Q: What does DFT-HSE06 give for PtSnS [Pca21]?
A: The calculated band gap is 1.04 eV.

Experiment gives Sb2O3 (Fd-3m) a band gap of 4.2 eV (senarmontite).
Q: What does DFT-HSE06 give for cubic Sb2O3?
A: The calculated band gap is 4.34 eV.